First-principles data

Within r2SCAN ΔSCF on r2SCAN+rVV10 geometries, an O atom (in C2H3O2; bonded to C; accepting an H bond from O) of the adsorbed product of the step OH* + AcOH → OAc* + H2O on rutile SnO2(110) bearing terminal and bridging OH at 4.7 and 4.7 nm⁻² respectively (coverage 0.78 per nm²) (remark: its lab check passed, but had no case like this; the product may have lower forms) is found to have a BE(O 1s) relative to E_vac of the surface prior to adsorption (single-line experimental calibration) of 537.06 eV, an O 1s binding energy shift relative to the substrate peak of 1.06 eV, an initial-state term of ΔE_B(O 1s) relative to the substrate line of -0.28 eV and a final-state term of ΔE_B(O 1s) relative to the substrate peak of 1.34 eV.
Within r2SCAN+rVV10, an α-In2Se3-type monolayer of GaInSSe2 with Se-Ga-S-In-Se stacking from the bottom (the polar form is the one with its fourfold metal below, uniform polarization reversal at fixed lattice, starting with the fourfold metal below and sixfold above, s is the path length over all atoms) (remark: not checked against measurements) is found to have an energy with respect to the initial configuration at s = 2.22 Å of 387.7 meV per 5-atom cell, an energy with respect to the initial configuration at s = 2.56 Å of 466.8 meV per 5-atom cell, an energy with respect to the initial configuration at s = 2.89 Å of 534.0 meV per 5-atom cell, an energy with respect to the initial configuration at s = 3.23 Å of 578.2 meV per 5-atom cell, an energy with respect to the initial configuration at s = 3.56 Å of 595.4 meV per 5-atom cell and an energy with respect to the initial configuration at s = 3.89 Å of 599.5 meV per 5-atom cell.
an unsaturated bond on a Si atom bonded to three other Si atoms, close to the interface of Al2O3 on Si(001) (0.9 Å into the Si from interface 1, the upper (001) face of Si against Al2O3, total charge 0, reaction: Si• + H2 → Si-H + H) was studied in LC-ωPBE (remark: one path at one site in one model; the bonds that change differ from those named; the same calculation in HSE06 missed its lab check), where its reaction energy at infinite separation of reactants and products equals 1.22 eV.
Within r2SCAN+rVV10 on r2SCAN geometries, an extra silver atom in amorphous hydrogenated silicon carbide (a-SiC:H) with H content of 42% (charge +1, Fermi level at mid-gap, mean over cells' lowest sites) (remark: not checked against measurements; the glass is a bond-switching model) is found to have a formation energy in the Ag-rich limit (bulk Ag reference) of 2.45 eV and a solution energy relative to an isolated Ag atom of -0.72 eV.
An O atom (neighbours Ga at 1.87 Å (which has 4 O), Zn at 1.89 Å (4 O), Ga at 1.90 Å (5 O)) in amorphous In-Ga-Zn oxide (In:Ga:Zn = 1:4:1) (defect-free, quenched sample 5, 1 eV broadening, energy scale calibrated to ZnO's measured peak) was studied in r2SCAN with a full core hole (remark: such values missed their lab check; a learned potential made the glass), where its onset energy of the oxygen K-edge NEXAFS spectrum at the 0.25 Mb level equals 532.69 eV, its centre of gravity of the oxygen K-edge X-ray absorption spectrum over 528–548 eV equals 538.86 eV, its O K-edge XAS peak position (1st of 2 peaks) equals 534.4 eV and its absorption peak position E_peak at the O K edge (peak 2 of 2) equals 543.6 eV.
Fe at the Rh position in cubic RhAl [Pm-3m, #221] was studied in r2SCAN meta-GGA (remark: not checked against measurements), where its defect formation energy of dissolved Fe, chemical potentials fixed by bulk Fe and bulk Rh equals 1.79 eV.
H interstitial in amorphous Sn-Zn-O (Sn:Zn = 1:1) (mean over samples) was studied in DD-PBE0 (remark: a learned potential made the glass; not checked against measurements), where its position of the (+1/-1) defect level below the bottom of the conduction band (energetically most favourable site for each charge, hydride centres only at -1) equals -0.70 eV.
Within r2SCAN meta-GGA, B on Ga's site next to Fe on Ga's site in wurtzite GaN [P63mc] (charge 0, C1 symmetry, atom: the defect's B, with 4 N as neighbours) is found to have an on-site IFC along the stiffest principal axis (rest of the lattice fixed) of 15.9 eV/Å², an on-site force constant along the intermediate principal axis (all other atoms fixed) of 15.6 eV/Å² and a self-force constant along the softest principal axis with the rest of the lattice frozen of 14.9 eV/Å².
Within DD-r2SCAN, a complex of O at the N position and Si at the B position in zinc-blende BN (in its lowest form at each charge) (remark: not checked against measurements) is found to have a V_rel (q = 0) of 9.0 Å³, a lower bound over defect orientations of the formation energy change per unit tensile biaxial strain in the (001) plane, defect charge 0 of -481 meV/%, a largest (most positive or least negative) strain derivative of the formation energy among defect orientations, (001) biaxial tension, q = 0 of -120 meV/%, a strain derivative of the defect formation energy for uniaxial stress along [110] (tensile strain positive), charge state 0, minimum over defect orientations of -318 meV/% and a rate of change of the formation energy with uniaxial-stress tensile strain along [110], q = 0, highest value over orientations of 11 meV/%.
Within r2SCAN meta-GGA, a complex of Cu at the Zn position and N at the O position in zincite (ZnO) (charge 0, Cs symmetry, local vibrational mode: the only one, mainly a stretch of Cu-N) (remark: may lie within the host's longitudinal optical band) is found to have a fractional contribution of the defect's nitrogen atom to the kinetic energy of the mode of 0.82, a kinetic energy fraction of the mode localized on a Cu neighbor at 1.84 Å from the defect N of 0.08 and a polar angle θ of the displacement relative to c (defect N) of 65 °.
antipolar orthorhombic (Pbca) Hf0.5Zr0.5O2 with Lu on 6.25% of the cation sites and compensating vacancies on 1.56% of the O sites (clamped to the polar phase's (111) plane at -2% biaxial strain, in its own lowest orientation, one quasi-random Hf15Zr15Lu2O63 cell) was studied in r2SCAN+rVV10, where its effective coordination number of Lu equals 6.4, its average length of bonds to Lu equals 2.198 Å, its effective coordination number of Hf equals 6.8, its average length of bonds to Hf equals 2.119 Å, its effective coordination number of Zr equals 6.7 and its average length of bonds to Zr equals 2.131 Å.
Within DFT (PBEsol), the ledge along [010] on the (100)-oriented surface of cubic W [Im-3m, #229] (unreconstructed, one layer high, from the vicinal (301) surface with terraces 4.7 Å wide) (remark: such dipoles came out smaller than the few measured ones) is found to have a step dipole moment per repeat unit (positive when it reduces the work function) of 0.020 D.
Na on Ru's site in amorphous Ru50Zr50 (mean over sites) was studied in RPBE on r2SCAN geometries (remark: not checked against measurements; a learned potential made the glass; sites were chosen for an easy hop of the host's atom), where its vacancy binding energy, E_b, with a neighbouring Ru vacancy (positive if attractive) equals 0.36 eV.
a stack of two α-In2Se3-type Ga2Te3 quintuple layers in the AbBcA BaCcB configuration with their tetrahedrally coordinated sides at the outer surfaces (sites lettered from the bottom, anions in capitals) was studied in optB86b-vdW (remark: not checked against measurements; rough, as the gap is nearly or fully closed; a layer's own planes slip at some shifts, so it may keep its form only by symmetry; sensitive to the choice of valence shells), where its interlayer spacing d (between the facing atomic planes) equals 3.077 Å.
polar orthorhombic (Pca21) HfO2 with Eu on 12.5% of the cation sites and compensating vacancies on 3.12% of the O sites (stress-free, one quasi-random Hf28Eu4O62 cell, lowest unconstrained path found for polarization reversal in 32 formula units) was studied in HSE06 on r2SCAN+rVV10 geometries (remark: 4f levels left out), where its calculated energy band gap (at the transition state) equals 5.40 eV.
the undoped Σ9 (114)[1-10] symmetric-tilt GB of fcc Cu (pulled along its normal at 0 K with the lateral lattice held, 54-site bicrystal 2.5 Å across at its narrowest with boundaries 12 Å apart, 450 eV cutoff, strain counted from the clean bicrystal's length, tension positive) was studied in RPBE (remark: a lower structure of the boundary may exist; the cell's two boundaries interact; not fully relaxed; a rearranged structure's, as it has already given way in part), where its normal component of stress at 17.25% extension equals 9.4 GPa and its normal component of stress at 18% extension equals 9.4 GPa.
Within HSE06 on r2SCAN+rVV10 geometries, a bilayer of α-In2Se3-type In2S3 (fourfold side up) on α-In2Se3-type In2S3 (fourfold side down) in AbBcA BaCcB stacking (under a vertical pressure of 2 GPa, sites lettered from the bottom, anions in capitals) (remark: not checked against measurements; a layer's own planes slip at some shifts, so it may keep its form only by symmetry) is found to have a VBM relative to the vacuum level above (at 0.39 of the way from Γ to K) of -5.770 eV, a layer 1 character of the valence-band maximum (bottom layer = 1) of 50 %, a layer 2 character of the valence-band maximum (bottom layer = 1) of 50 %, an E_CBM at Γ w.r.t. the vacuum above the top surface of -4.034 eV, a CBM weight on layer 1 from the bottom of 54 % and a CBM weight on layer 2 from the bottom of 46 %.
Within HSE06 (relaxed in HSE06), vacant O site in amorphous In–Sn oxide (In:Sn = 5:1) (mean over sites) (remark: a learned potential made the glass; not checked against measurements) is found to have a minimum activation energy for a single vacancy jump, charge state +2 of 0.71 eV.
Within HSE06 hybrid DFT, an O vacancy holding one H in amorphous In-Si oxide (In:Si = 14:1) (mean over 8 sites with 4 In around the site, Fermi level at the conduction band minimum, against ½O2 and ½H2) (remark: a learned potential made the glass; not checked against measurements) is found to have a formation energy at charge +1 of 2.56 eV.
Within HSE06 hybrid DFT, S on N's site next to a vacancy of Al in wurtzite AlN [P63mc] (charge 0, spin 1, about Cs symmetry, nucleus: Al with 3 N at 1.86 to 1.87 Å and 1 S at 2.25 Å, 3.83 Å from the atom with the most spin, mean of 2 alike) is found to have a ²⁷Al nuclear quadrupole coupling constant (NQCC) of 9.20 MHz, an asymmetry parameter η of 0.14, a spin density integrated over the atom's Voronoi cell of 0.010 electrons, a p-orbital spin population in the atom's PAW sphere of 0.003 electrons and an integrated d spin density inside the atomic PAW sphere of 0.002 electrons.
Within PBEsol (partly with r2SCAN force constants) + T-matrix and Boltzmann transport, Ta at an interstitial site in 4H-SiC [P6_3mc, #186] (4H polytype, charge +3, no free-carrier scattering, averaged over directions) (remark: the same calculation in r2SCAN missed its lab check on dopants that give free carriers; the defect's scattering is probably a little low; from a small supercell, whose images affect the defect strongly) is found to have a defect concentration for a 10% reduction in lattice thermal conductivity at room temperature of 6.3e+17 cm^-3 and a defect concentration for a 50% reduction in lattice thermal conductivity at room temperature of 1.5e+19 cm^-3.
Within PBEsol on HSE06 geometries, a complex of Nb at the Zr position and a missing O atom in monoclinic ZrO2 [P2_1/c, #14] (charge 0, spin 1/2, on the O site with 4 Zr at a mean 2.21 Å, about C1 symmetry, nucleus: O with 1 Nb at 2.04 Å and 2 Zr at 2.07 to 2.14 Å, 2.04 Å from the atom with the most spin) is found to have an isotropic ¹⁷O hyperfine constant A_iso of 2.98 MHz, an A_dip(¹⁷O) (A∥ = A_iso + 2A_dip) of -4.27 MHz and a spin density integrated over the atom's Voronoi cell of 0.047 electrons.
gaseous MgMe2 (name: dimethylmagnesium) was studied in binary-encounter-Bethe (BEB) theory on G0W0 levels//ωB97X-D3(BJ) (remark: this method missed its lab check), where its maximum of the total ionization cross section σ_ion(E) for electron collisions equals 10.2 Å².
Within HSE06 hybrid DFT, a complex of C at the O position and La at the Hf position in orthorhombic HfO2 [Pca2_1, #29] (charge 0, spin 1/2, on the O site with 4 Hf at a mean 2.18 Å, about C1 symmetry, nucleus: Hf with 7 O at 1.99 to 2.61 Å and 1 C at 2.14 Å, 2.14 Å from the atom with the most spin) (remark: the electron may be partly the host's own) is found to have a spin density integrated over the atom's Voronoi cell of 0.001 electrons and an integrated d spin density inside the atomic PAW sphere of -0.001 electrons.
Sr-doped, O-deficient Pca2_1 ZrO2 with Sr on 3.12% of cation sites and O vacancies on 1.56% (charge-compensating) plus 3.12% (uncompensated) of the O sites (stress-free, one quasi-random Zr31SrO61 cell, uniform polarization reversal with oxygen crossing the cation planes, through Pbcm) was studied in HSE06 on r2SCAN+rVV10 geometries, where its calculated energy band gap (at the transition state) equals 1.82 eV.
Within ωB97M-V/SMD//B3LYP-D4, the aqueous cleavage of the Ti-N bond of Ti(NH2)3-NHTi(NH2)3 (a cluster model of a nitrogen-rich nitride of Ti) by water (3 further explicit waters, in pure water, hydrolysis) (remark: this method missed its lab check; the metal has fewer neighbors than in many solids, so may react far more easily than its film; the metal may hold too few waters; ωB97M-V's barriers on metals are below measured ones; forms with a further bridge, which can be much lower, were left out) is found to have a gas-phase ΔE_el part of the activation Gibbs energy at 25 °C of 98.2 kJ/mol, a continuum solvation correction ΔΔG_solv to the free-energy barrier at 25 °C of -66.7 kJ/mol, a zero-point energy contribution to the Gibbs free energy of activation at 25 °C of -2.1 kJ/mol, a thermal enthalpy correction to ΔG‡ (excluding ZPE) at 25 °C of -1.3 kJ/mol and an entropy correction (-TΔS) to the Gibbs activation energy at 25 °C of 1.8 kJ/mol.
Within optB88-vdW//rev-vdW-DF2, the reaction Al(dmap)(CH3)* → Al(dmap)* + CH3* on Al/Cu-terminated η2-CuAl(001) (axes b < c < a) (dmap: 1-dimethylamino-2-propoxide) (remark: the same calculation in rev-vdW-DF2 missed its lab check; the barrier may be too low, as DFT didn't follow the whole path) is found to have a reaction barrier measured from the adsorbed reactant of 0.91 eV.
Within r2SCAN ΔSCF, the metal atom (of those within 4 Å) whose 1s level changes most at interstitial H (charge +1) in In-Ga-Zn oxide (amorphous, 1:3:6 metal atomic ratio) (remark: not checked against measurements; a learned potential made the glass; without the cell's charged background, about 0.2 eV higher per unit of positive charge; some sites include a lasting rearrangement of the glass) is found to have an average Ga 2p chemical shift at 6 gallium sites from the mean gallium binding energy in the defect-free film of 0.21 eV, a lowest Ga 2p binding energy shift among 6 Ga sites with respect to the Ga average in the defect-free film of 0.02 eV and a shift in Ga 2p core-electron binding energy (ΔCEBE) from the Ga average of the film without defects, maximum of 6 gallium sites of 0.44 eV.
Nd-doped antipolar orthorhombic Pbca HfO2 with 6.25% Nd on the cation sites and 1.56% charge-compensating O vacancies on the O sites (clamped to the polar phase's (001) plane at -2% biaxial strain, in its own lowest orientation, one quasi-random Hf30Nd2O63 cell) was studied in r2SCAN+rVV10, where its volume per cation site equals 33.44 Å³ and its (σ_xx + σ_yy)/2 with z along the plane normal, tensile positive equals -0.1 GPa.
wurtzite AlN co-doped with Mg (4.17% of cation sites) and Ge (4.17% of cation sites) (stress-free, one quasi-random Al44Mg2Ge2N48 cell, uniform polarization reversal through the layered hexagonal structure) was studied in HSE06 on r2SCAN+rVV10 geometries, where its calculated energy band gap (at the transition state) equals 4.07 eV.
Within HSE06 hybrid DFT, a vacant O site with N introduced at the defect near the boundary between Al2O3 and (001)-oriented Ge (0.4 Å into the amorphous Al2O3 from interface 1, the upper (001) face of Ge against Al2O3) (remark: one site in one model) is found to have a net spin magnetic moment in charge state -1 of 0.00 Bohr magnetons, a closest-neighbor bond length of the N atom, to Ge, charge state -1 of 1.829 Å and an intrinsic atomic orbital (IAO) partial charge of N in charge state -1 of -0.97 e.
A free-standing 2.9 nm thick (100) film of AuAl2 [Fm-3m] (19 atomic layers, both faces Al-terminated, 300 K, current along [011]) was studied in PBEsol on rescaled r2SCAN geometries (remark: not checked against measurements), where its ballistic conductance per unit width G/W equals 27.8 G₀/nm, its area-specific ballistic conductance G_bal/A equals 0.744 ×10¹⁵ S/m², its bulk-normalized ballistic conductance per area equals 1.04 and its CRTA conductivity divided by the bulk value at identical τ equals 0.867.